Calculations on the Y2In (10-10) surface [P6_3/mmc] (t_film = 9.2 Å) with PBEsol yield an average nearest-neighbour interatomic distance of 3.092 angstrom, a distance between the top and bottom atomic planes of the slab of 7.641 angstrom and a shortest interatomic distance d_min of 2.987 angstrom.
With PBEsol, we obtain for the (11-20) surface of Pt2Ni2GeSi [P3m1] (3.9 Å film) an average nearest-neighbour interatomic distance of 2.325 angstrom, a distance between the top and bottom atomic planes of the slab of 2.352 angstrom and a shortest interatomic distance d_min of 2.268 angstrom.
Calculations on the HfTiNbN3 (0 1 0) surface [Imm2] (t_film = 6.5 Å) with PBEsol yield an average nearest-neighbour interatomic distance of 2.103 angstrom, a distance between the top and bottom atomic planes of the slab of 4.580 angstrom and a shortest interatomic distance d_min of 2.002 angstrom.
With r2SCAN, we obtain for the η-AuSn4 (0 0 1) surface [Ccce] (t_film = 6.5 Å) an average nearest-neighbour interatomic distance of 2.703 angstrom, a distance between the top and bottom atomic planes of the slab of 4.753 angstrom and a shortest interatomic distance d_min of 2.700 angstrom.
With PBEsol, we obtain for the CoAl2 (11-20) surface [P-3m1] (t_film = 6.9 Å) an average nearest-neighbour interatomic distance of 2.375 angstrom, a distance between the top and bottom atomic planes of the slab of 5.597 angstrom and a shortest interatomic distance d_min of 2.328 angstrom.
Calculations on the (100) surface of SrPbHf2O6 [I-42m] (5.7 Å film) with PBEsol yield an average nearest-neighbour interatomic distance of 2.052 angstrom, a distance between the top and bottom atomic planes of the slab of 4.387 angstrom and a shortest interatomic distance d_min of 1.893 angstrom.
Calculations on the (001) surface of CrB [Cmcm] (5.8 Å film) with PBEsol yield an average nearest-neighbour interatomic distance of 1.930 angstrom, a distance between the top and bottom atomic planes of the slab of 4.359 angstrom and a shortest interatomic distance d_min of 1.747 angstrom.
Calculations on the (11-20) surface of InGaAsSb [P3m1] (8.7 Å film) with PBE yield an average nearest-neighbour interatomic distance of 2.596 angstrom, a distance between the top and bottom atomic planes of the slab of 7.666 angstrom and a shortest interatomic distance d_min of 2.485 angstrom.
Calculations on the BeZnO2 (1 1 0) surface [I-42d] (t_film = 9.1 Å) with PBE yield an average nearest-neighbour interatomic distance of 1.700 angstrom, a distance between the top and bottom atomic planes of the slab of 7.944 angstrom and a shortest interatomic distance d_min of 1.540 angstrom.
With PBEsol, we obtain for the (010) surface of In3PAsSb [Cm] (6.5 Å film) an average nearest-neighbour interatomic distance of 2.606 angstrom, a distance between the top and bottom atomic planes of the slab of 5.118 angstrom and a shortest interatomic distance d_min of 2.519 angstrom.
Calculations on the L10 PdZn (1 0 1) surface [P4/mmm] (t_film = 13.3 Å) with PBE yield an average nearest-neighbour interatomic distance of 2.639 angstrom, a distance between the top and bottom atomic planes of the slab of 11.27 angstrom and a shortest interatomic distance d_min of 2.592 angstrom.
Calculations on the (110) surface of rock-salt SnSe [Fm-3m] (10.5 Å film) with r2SCAN yield an average nearest-neighbour interatomic distance of 2.876 angstrom, a distance between the top and bottom atomic planes of the slab of 8.274 angstrom and a shortest interatomic distance d_min of 2.837 angstrom.